| crystal | space group | case | method | density of electronic states g(E) within roughly 0.4 eV on either side of the Fermi level [states/eV per atom] |
|---|---|---|---|---|
| HfZr₂Pd₄As₄ | No. 1 | - | r²SCAN | 0.205 |
| Hf₄AlC₂Te | No. 187 | neutral antisite Hf on the Al sublattice, 32-atom cell | GGA-PBEsol | 0.390 |